DFT results

HSE06 hybrid DFT run on RbBrF6 (R-3m, No. 166) finished: mass density = 3.340 g cm⁻³, nearest-neighbor distance averaged over all atoms = 2.010 Å, unit-cell edge length a = 7.863 Å, unit cell dimension c = 7.782 Å, mean Rb-site bond distance (CN = 12) = 3.106 Å
r2SCAN meta-GGA run on YZrP (Fmmm) finished: mass density = 5.603 g cm⁻³, nearest-neighbor distance averaged over all atoms = 2.874 Å, average distance d_avg from Zr to the 8 nearest atoms = 2.848 Å
r2SCAN meta-GGA run on HfCu2Ba2Se3S2 (C2/m, No. 12) finished: mass density = 6.102 g cm⁻³, nearest-neighbor distance averaged over all atoms = 2.549 Å, unit-cell edge length a = 13.91 Å, lattice parameter b = 4.031 Å, unit cell dimension c = 9.478 Å, conventional unit cell angle β = 115.5 degrees
r2SCAN meta-GGA run on GaAlLaCaSi2 (C2/m, No. 12) finished: mass density = 4.095 g cm⁻³, nearest-neighbor distance averaged over all atoms = 2.668 Å, unit-cell edge length a = 19.31 Å, lattice parameter b = 4.164 Å, unit cell dimension c = 7.217 Å, conventional unit cell angle β = 111.9 degrees
r2SCAN meta-GGA run on α-Rb2Te finished: mass density = 3.545 g cm⁻³, nearest-neighbor distance averaged over all atoms = 3.643 Å, unit-cell edge length a = 9.076 Å, lattice parameter b = 5.579 Å, unit cell dimension c = 11.05 Å, average distance d_avg from Rb to the 4 nearest atoms = 3.748 Å; vs measured: Rb2Te (phase not stated): density 3.62 g/cm³ (pycnometric)
DFT (PBEsol) run on CoRuHfSi (F-43m, No. 216) finished: mass density = 11.13 g cm⁻³, nearest-neighbor distance averaged over all atoms = 2.609 Å, unit-cell edge length a = 6.026 Å, mean Si-site bond distance (CN = 8) = 2.609 Å
r2SCAN meta-GGA run on ordered NaBr0.5Cl0.5 (P4/mmm, No. 123), 3/3 superlattice finished: mass density = 2.788 g cm⁻³, nearest-neighbor distance averaged over all atoms = 2.812 Å, unit-cell edge length a = 4.085 Å, unit cell dimension c = 17.27 Å, average distance d_avg from Br to the 6 nearest atoms = 2.918 Å, average distance d_avg from Cl to the 6 nearest atoms = 2.853 Å
DFT (PBEsol) run on Fr2In2I3Br (Pm) finished: mass density = 5.050 g cm⁻³, nearest-neighbor distance averaged over all atoms = 3.466 Å, unit-cell edge length a = 8.794 Å, lattice parameter b = 5.077 Å, unit cell dimension c = 8.866 Å, conventional unit cell angle β = 109.3 degrees